crystal  space group  case  theory  result
intermetallic Lu₂Al  Pnma  element: Al  r²SCAN+rVV10  Vzz(Al) -0.99 10²¹ V/m²; field-gradient asymmetry (Vxx − Vyy)/Vzz at the Al nucleus 0.53; ²⁷Al quadrupolar coupling constant 3.51 MHz; max. ν_NQR(²⁷Al) 1.00 MHz
AuAl  Pnma  -  r²SCAN+rVV10  Vzz(Al) -1.10 10²¹ V/m²; field-gradient asymmetry (Vxx − Vyy)/Vzz at the Al nucleus 0.55; max. ν_NQR(²⁷Al) 1.11 MHz
LaMgAl  Imma  -  r²SCAN+rVV10  Vzz(Al) 1.97 10²¹ V/m²; field-gradient asymmetry (Vxx − Vyy)/Vzz at the Al nucleus 0.07; max. ν_NQR(²⁷Al) 2.09 MHz